r²SCAN predicts that Th2Ru6BC (Fm-3m) (no spin) has a ΔEf of -0.42 eV per atom.
HSEsol predicts that AlKS4Si (No. 82) has a ΔEf of -1.10 eV per atom.
HSE06+D3 gives C3Cl3N3O3 (No. 15) a ΔEf of -0.31 eV per atom.
r²SCAN gives Hf3Pb (No. 221) a ΔEf of -0.06 eV per atom.
r²SCAN predicts that Gd5Pd2Bi (I4/mcm) has a ΔEf of -0.71 eV per atom.
r²SCAN predicts that AgCs2CuF5 (No. 107) has a ΔEf of -2.20 eV per atom.
GGA-PBE predicts that La3Ir4Si3 (Cmcm) has a ΔEf of -0.93 eV per atom.
r²SCAN gives NiBeB (Pnma) (no spin) a ΔEf of -0.04 eV per atom.
HSE06+D3 gives CuIO6Zr (No. 149) a ΔEf of -1.11 eV per atom.
HSE predicts that Li2Fe3VO8 (Imm2) has a ΔEf of -2.01 eV per atom.
r²SCAN predicts that TmIn2Sn (P4/mmm) has a ΔEf of -0.44 eV per atom.
r²SCAN predicts that Br2MgO6 (No. 43) has a ΔEf of -0.43 eV per atom.
r²SCAN predicts that Mn3NTe (No. 221) has a ΔEf of -0.32 eV per atom.
r²SCAN predicts that Y2ScGe2 (P4/mbm) has a ΔEf of -0.93 eV per atom.
HSEsol predicts that Cl4CsHgNa (No. 82) has a ΔEf of -1.48 eV per atom.
r²SCAN predicts that Al2MgN4Si (No. 82) has a ΔEf of -1.42 eV per atom.
r²SCAN gives MnS2Yb (No. 166) a ΔEf of -1.73 eV per atom.
r²SCAN gives EuHO2 (No. 166) a ΔEf of -2.36 eV per atom.
Measurements on PbMoO4 (I41/a) find a formation enthalpy of -1051.9 kJ/mol (wulfenite, 298.15 K). r2SCAN+U predicts that wulfenite (PbMoO4) (I41/a) has a ΔEf of -1.88 eV per atom.
GGA-PBE predicts that Cu3LaSi2 (No. 191) has a ΔEf of -0.29 eV per atom.
r²SCAN predicts that AgAu2In2 (No. 164) has a ΔEf of -0.22 eV per atom.
r²SCAN predicts that MgNi5 (No. 216) has a ΔEf of 0.04 eV per atom.
r2SCAN+U predicts that O5ScV3 (No. 8) has a ΔEf of -2.71 eV per atom.
r2SCAN+D4 predicts that NO2 (R-3m) has a ΔEf of -0.08 eV per atom.